Calculated properties

Crystal  Space group  Theory  Volume per atom [Å³ per atom]
K2PdPt2Te4  Fmmm, no. 69  hybrid DFT (HSE06)  32.0
NiSn2  I4/mcm, no. 140  DFT-LDA  18.1
SrZrPt2  P4/mmm, no. 123  hybrid DFT (HSE06)  21.8
InAl2BAs4  Amm2, no. 38  PET-MAD-S 1.6 (machine-learned potential)  21.8
Si6C3Sn2Ge  Fmm2, no. 42  DFT (PBEsol)  17.7
Zn2Hg3STe4  Cm, no. 8  MACE-MPA-0 (machine-learned potential)  31.8
Y2H2SeS3  Pm, no. 6  vdW-DF3-opt1  21.3
GaPOTeSe2  P1, no. 1  DFT (r2SCAN)  26.1